DFT (PBEsol) predicts that Zr5Sb (Cmmm) has a DOS near EF (about ±0.2 eV) of 1.120 states/eV per atom.
mBJ predicts that ScSiIO6 (P312, #149) has a strong-absorption edge at α = 10 × 10⁴ cm⁻¹ of 2.453 eV, a power reflection coefficient at 589 nm of 25.39 %, a n(589 nm) of 3.031, an optical extinction coefficient at a wavelength of 589 nm of 0.020, a n(193 nm) of 2.244 and an optical extinction coefficient at a wavelength of 193 nm of 1.432.
DFT (LDA) predicts that Ni2AuAgPb4 (P2/m, #10) has a calculated VBM–CBM gap of 0.0 eV.
DD-r²SCANH gives BaPb2Te3 (P-3m1, #164) (+0.5% isotropic strain within the (0001) plane) a strong-absorption edge at α = 10 × 10⁴ cm⁻¹ of 2.360 eV, a power reflection coefficient at 589 nm of 39.11 %, a n(589 nm) of 4.337, an optical extinction coefficient at a wavelength of 589 nm of 0.079, a n(193 nm) of 0.904 and an optical extinction coefficient at a wavelength of 193 nm of 1.218.
DFT (LDA) gives WGaCl6 (F-43m, #216) a calculated VBM–CBM gap of 0.0 eV.
mBJ predicts that IrAsTe (Pca21, #29) (-1.5% uniaxial deformation along [010]) has a calculated Eg^dir of 1.528 eV.
MACE-MPA-0 (machine-learned potential) gives Sr2BaAsPO8 (R3m) a K0 of 82 GPa.
vdW-DF predicts that NbTi2SSe5 (P3m1, #156) (under biaxial strain of +3% in the (0001) plane, other dimensions fixed) (remark: doubtful) has a DOS near EF (about ±0.2 eV) of 0.460 states/eV per atom.
MACE-MPA-0 (machine-learned potential) predicts that Y3NiZn2Al3 (P-62m, #189) has a lowest zone-center optical phonon frequency (negative if imaginary) of 101.7 cm⁻¹.
DFT (PBEsol) gives RuGaCl6 (R-3, #148) (under biaxial strain of +3% in the (0001) plane, other dimensions fixed) a DOS near EF (about ±0.2 eV) of 0.541 states/eV per atom, a spin polarization near EF of -66.48 %, a largest single-site spin moment (m_max) of 0.645 μ_B, a strain energy of 8.500 meV/atom and an average of the two in-plane principal stresses (tension taken as positive) of 2.047 GPa.
hybrid DFT (HSE06) gives AgHoO2 (R-3m, #166) (cell parameters taken from NaHoO2) a net magnetic moment μ of 1.0 μB/atom.
rVV10 predicts that C4H9PO4Te (Pc, #7) has a ΔHf of -0.5 eV/atom.